copper (space group Fm-3m), decohesion at a (100) layer of sulfur atoms substituting for copper, 3.92 S per nm² or 1 per 4 primitive cells of the plane, neutral cell, cut between atomic planes 1.79 Å apart | DFT (r2SCAN) (remark: this method missed its lab check) | change in relaxed cleavage energy per sulfur atom (energy of segregation from the crystal to the cleaved surface, negative means embrittlement) -1.45 eV | relaxed (W_sep − W_sep,pure)/W_sep,pure -26.2 %